Within r2SCAN+rVV10, BiPr₂ (I4/mmm) is found to have a volume-normalized absorption cross section of a small nanosphere in water (400–700 nm) of 16 μm²/μm³ and a volume-normalized absorption cross section of a small nanosphere in water (700–1350 nm) of 7.6 μm²/μm³.

Within DFT-r2SCAN, Hf₃CP₂ (P3̄m1) is found to have a volume-normalized absorption cross section of a small nanosphere in water (400–700 nm) of 16 μm²/μm³ and a volume-normalized absorption cross section of a small nanosphere in water (700–1350 nm) of 9.6 μm²/μm³.

Ir₂Zr₂Mg (Immm) was studied in DFT-r2SCAN, where its volume-normalized absorption cross section of a small nanosphere in water (400–700 nm) equals 13 μm²/μm³ and its volume-normalized absorption cross section of a small nanosphere in water (700–1350 nm) equals 5.8 μm²/μm³.

Within DFT-r2SCAN, Mn₅SiP₂ (Immm) is found to have a volume-normalized absorption cross section of a small nanosphere in water (400–700 nm) of 16 μm²/μm³ and a volume-normalized absorption cross section of a small nanosphere in water (700–1350 nm) of 5.8 μm²/μm³.

Zn₅Cu (Pmma) was studied in DFT-r2SCAN, where its volume-normalized absorption cross section of a small nanosphere in water (400–700 nm) equals 7.1 μm²/μm³ and its volume-normalized absorption cross section of a small nanosphere in water (700–1350 nm) equals 4.7 μm²/μm³.

Pd₂NiMn (P4/mmm) was studied in DFT-r2SCAN, where its volume-normalized absorption cross section of a small nanosphere in water (400–700 nm) equals 14 μm²/μm³ and its volume-normalized absorption cross section of a small nanosphere in water (700–1350 nm) equals 5.9 μm²/μm³.

Ga₂Pt₂PdAc (P3̄m1) was studied in DFT-r2SCAN, where its volume-normalized absorption cross section of a small nanosphere in water (400–700 nm) equals 23 μm²/μm³ and its volume-normalized absorption cross section of a small nanosphere in water (700–1350 nm) equals 4.3 μm²/μm³.

AuCuSe₄ (P2/c) was studied in DFT-r2SCAN, where its volume-normalized absorption cross section of a small nanosphere in water (400–700 nm) equals 16 μm²/μm³ and its volume-normalized absorption cross section of a small nanosphere in water (700–1350 nm) equals 4.8 μm²/μm³.

Within r2SCAN+rVV10, In2GaBi (P21/m) is found to have a volume-normalized absorption cross section of a small nanosphere in water (400–700 nm) of 6.8 μm²/μm³ and a volume-normalized absorption cross section of a small nanosphere in water (700–1350 nm) of 1.7 μm²/μm³.

Within DFT-r2SCAN, Ga₃InNb₁₂ (Pmmm) is found to have a volume-normalized absorption cross section of a small nanosphere in water (400–700 nm) of 11 μm²/μm³ and a volume-normalized absorption cross section of a small nanosphere in water (700–1350 nm) of 4.7 μm²/μm³.

AlMgSi (P4/nmm) was studied in DFT-r2SCAN, where its volume-normalized absorption cross section of a small nanosphere in water (400–700 nm) equals 10 μm²/μm³ and its volume-normalized absorption cross section of a small nanosphere in water (700–1350 nm) equals 3.8 μm²/μm³.

Within DFT-r2SCAN, B20 rhodium monogermanide is found to have a volume-normalized absorption cross section of a small nanosphere in water (400–700 nm) of 10 μm²/μm³ and a volume-normalized absorption cross section of a small nanosphere in water (700–1350 nm) of 5.0 μm²/μm³.

Ga₂Ni₃Nb (P4/mmm) was studied in DFT-r2SCAN, where its volume-normalized absorption cross section of a small nanosphere in water (400–700 nm) equals 17 μm²/μm³ and its volume-normalized absorption cross section of a small nanosphere in water (700–1350 nm) equals 6.9 μm²/μm³.

Within DFT-r2SCAN, PtPd₃Ca₃ (Cmcm) is found to have a volume-normalized absorption cross section of a small nanosphere in water (400–700 nm) of 21 μm²/μm³ and a volume-normalized absorption cross section of a small nanosphere in water (700–1350 nm) of 7.3 μm²/μm³.

Within DFT-r2SCAN, Pd3AuAl4 (R3) is found to have a volume-normalized absorption cross section of a small nanosphere in water (400–700 nm) of 13 μm²/μm³ and a volume-normalized absorption cross section of a small nanosphere in water (700–1350 nm) of 5.1 μm²/μm³.

NiCo (P4/nmm) was studied in DFT-r2SCAN, where its volume-normalized absorption cross section of a small nanosphere in water (400–700 nm) equals 13 μm²/μm³ and its volume-normalized absorption cross section of a small nanosphere in water (700–1350 nm) equals 3.3 μm²/μm³.